compound & system & theory & remark & energy of the segregated solute minus that of the solute on a substitutional site in bulk NiAl [eV] \\
\hline
Cl substituting for Al at the Σ7 (321)[-111] symmetric tilt grain boundary in CsCl-type NiAl & substituting for Al 0.6 Å from the boundary plane, one solute atom per 0.92 nm² & DFT (r2SCAN) & not checked against measurements & -1.24 \\